Computed values

formula & symmetry & case & method & remark & result \\
\hline
InGaO3 & R-3 & fluorine-for-oxygen substitution (F_O) & r2SCAN with HSE06 band edges & - & (1+/0) CTL above the VBM 3.40 eV; (1+/0) CTL below the CBM 0.02 eV \\
zircon (ZrSiO4) & - & nitrogen-phosphorus pair (N_O–P_Si) & HSE06 hybrid DFT & N_O–P_Si(+5) may not be converged; the host may rearrange around N_O–P_Si(+3); the host may rearrange around N_O–P_Si(+5) & (5+/3+) CTL above the VBM 0.53 eV; (5+/3+) CTL below the CBM 5.92 eV \\
In2MoO6 & P42/mnm & Nb on Mo's site & DD-RSH-CAM & - & (1+/0) CTL above the VBM 1.02 eV; (1+/0) CTL below the CBM 2.09 eV; (0/1-) CTL above the VBM 1.65 eV; (0/1-) CTL below the CBM 1.46 eV \\
TlNdS2 & R-3m & N on S's site & r2SCAN+rVV10 with HSE06 band edges & 4f levels left out & (0/1-) CTL above the VBM 0.01 eV; (0/1-) CTL below the CBM 2.15 eV \\